| formula | symmetry | system | method | remark | formation energy [eV] |
|---|---|---|---|---|---|
| YCuS2 | P21/c | neutral H interstitial, 32-atom cell, from the pure elements | LDA | doubtful: it includes the strain energy of another functional's geometry | 0.81 |
| hexagonal Y2CuGeBi | P6_3/mmc, No. 194 | neutral antisite bismuth on the copper sublattice, vs. pure elements, 30 atoms/cell | HSE06 | doubtful: it includes the strain energy of another functional's geometry | 2.10 |
| orthorhombic ordered Rb0.5Li0.5AgBr2 | I222, No. 23 | neutral vacant silver site, vs. pure elements, 32 atoms/cell | r2SCAN | - | 0.94 |
| monoclinic ordered Sn0.5Si3.5C | Cm, No. 8 | neutral vacant silicon site (site 7 of 7), vs. pure elements, 30 atoms/cell | optB88-vdW | doubtful: it includes the strain energy of another functional's geometry | 2.12 |
| Sc3RuAg2 | P4/mmm | neutral Ru vacancy, 24-atom cell, from the pure elements | r2SCAN | - | 2.21 |
| rhombohedral K8Na3Tl13 intermetallic | R-3m, No. 166 | neutral native potassium interstitial, vs. pure elements, 24 atoms/cell | MS0 | doubtful: it includes the strain energy of another functional's geometry | 0.96 |
| SrCaGa4O8 | Imm2 | neutral Ca interstitial, 28-atom cell, from the pure elements | HSE06 | - | -0.28 |
| rhombohedral yttrium manganese sulfide Y3Mn3S8 | R-3m, No. 166 | neutral vacant manganese site (4-fold site), vs. pure elements, 28 atoms/cell | N12 | not the ground state; doubtful: it includes the strain energy of another functional's geometry | 0.99 |
| trigonal MnTi3C2As2 | P3m1, No. 156 | neutral native arsenic interstitial, vs. pure elements, 32 atoms/cell | MACE-MPA-0 (machine-learned potential) | - | 3.54 |
| trigonal ordered Ta1.5Nb0.5VC3 | P3m1, No. 156 | neutral vacant carbon site (site 4 of 6), vs. pure elements, 48 atoms/cell | r2SCAN+D3(BJ) | doubtful | 0.45 |
| monoclinic MgMnBi2S4Cl2 | C2/m, No. 12 | neutral vacant chlorine site, vs. pure elements, 30 atoms/cell | PET-OMat-S (machine-learned potential) | not the ground state | 2.78 |
| LiZrCoGe | F-43m | neutral Co vacancy, 32-atom cell, from the pure elements | MACE-MPA-0+D3(BJ) (machine-learned potential) | - | 1.71 |